DFT results

## Nb4VGe3(100) in I4/mcm, 10.0 Å film
PBEsol results
work function φ: 4.34 eV

## Mg2AgInSe4 in Cm, (010) surface, 4.3 Å film
HSE06 results
calculated Eg (direct): 2.826 eV

## Na2TiO3, film, in (001) orientation,, about 8 Å thick, with K for the outermost Na
PBEsol results
ionization energy: 4.07 eV

## Ir2Co3Ag(11-20) in P3m1, 5.3 Å film
HSE06 results
remark: doubtful: it includes the strain energy of another functional's geometry
surface energy σ: 2.08 J/m^2

## Ba2LuBiO6 in C2/m, neutral barium monovacancy (V(Ba)), 30-atom cell
HSE06 results
calculated largest Eg near the Fermi energy: 2.705 eV
calculated highest occupied to lowest unoccupied eigenvalue gap: 0.000 eV
total magnetization of the cell: 2 Bohr magnetons
largest atomic spin magnetic moment: 0.195 Bohr magnetons

## Y2HfRh2 in P4/mbm, (100) surface, 10.4 Å film
PBEsol results
work function φ: 3.36 eV

## HfSn4SSe9 in Cm
PET-MAD-S 1.6+D3(BJ) (machine-learned potential) results
V/N: 25.7 A^3/atom

## YGe in I4_1/amd
LDA results
remark: doubtful: it includes the strain energy of another functional's geometry
E_f: -0.95 eV atom⁻¹

## Rh2ZnGe(110) in Fm-3m, 8.4 Å film
HSE12s results
work function φ: 4.79 eV

## Ti2VMo2(0001) in R-3m, 9.0 Å film
GAM results
remark: doubtful: it includes the strain energy of another functional's geometry
surface energy σ: 2.95 J/m^2

## In7PAs4Sb2 in P1, neutral As-on-In antisite (site 4 of 7), 28-atom cell
HSE06 results
calculated highest occupied to lowest unoccupied eigenvalue gap: 0.146 eV

## U2RhC2(001) in I4/mmm, 6.2 Å film
optB86b-vdW results
density of states within about 0.2 eV of the Fermi energy: 1.827 states/eV per atom
electron spin polarization in an energy window around EF: 68.08 %
largest atomic spin magnetic moment: 1.183 Bohr magnetons

## SrBi2O4 in C2/m, zirconium-on-bismuth substitution (Zr(Bi)) (site 2 of 2), 1 in 8
DD-r2SCANH results
remark: doubtful: differences from other cells or methods may come from unequal k-meshes, smearings or other settings
largest atomic spin magnetic moment: 0.135 Bohr magnetons

## Na2CdSnCl6 in R3, sulfur-on-chlorine substitution (S(Cl)) (site 1 of 2), 1 in 24
ωB97X results
calculated highest occupied to lowest unoccupied eigenvalue gap: 5.587 eV
total magnetization of the cell: 1 Bohr magnetons
largest atomic spin magnetic moment: 0.293 Bohr magnetons

## MgRuGa(110) in I4mm, 11.2 Å film
HSEsol+SOC results
calculated bandgap energy: 0.00 eV

## ordered Zr0.6Ti0.4N in C2/m, tungsten-on-zirconium substitution (W(Zr)) (site 1 of 2), 1 in 15
PBEsol results
substitution energy: 3.44 eV

## SrFeO6I in P312, (11-20) surface, 5.2 Å film
HISS results
remark: not the ground state
electron affinity χ: 5.09 eV

## Cs2MnCl6(110) in Fm-3m, 10.7 Å film
HSE06 results
electron affinity χ: 5.52 eV

## Pt3SSe3Te2 in Cm
TASK results
density of states within about 0.4 eV of the Fermi energy: 0.173 states/eV per atom

## Y2Pt2In3(001) in C2/m, 13.6 Å film
HSE06 results
calculated bandgap energy: 0.00 eV

## Hf2Au3Cu in P4mm, (110) surface, 9.8 Å film
HSE06 results
calculated bandgap energy: 0.00 eV

## Pt5Au in P4/mmm, gallium-on-platinum substitution (Ga(Pt)) (site 3 of 3), 1 in 20
PBEsol results
substitution energy: -1.78 eV

## Ag2Al(010) in P2_1/m, 8.9 Å film
r2SCAN+SOC results
work function φ: 4.20 eV

## potassium hydrogen sulfide in Cmcm, antimony-on-sulfur substitution (Sb(S)), 1 in 8
HSE12s results
calculated largest Eg near the Fermi energy: 1.730 eV
calculated highest occupied to lowest unoccupied eigenvalue gap: 1.006 eV
total magnetization of the cell: 1 Bohr magnetons
largest atomic spin magnetic moment: 0.535 Bohr magnetons